DFT results

OH-terminated amorphous SiO₂ (4.1 OH nm⁻²), reaction Hacac → acac* + H* (by O-H scission, opening one of the surface's Si-O bonds; Hacac = acetylacetone (enol)), 1.45 nm² cell
functional: r2SCAN+rVV10
remark: one patch of a glass that a learned potential made; the slab has a lower form
Bader charge of the reacting Si atom at the transition state: 3.34 e
Bader charge of the reacting H atom at the transition state: 0.64 e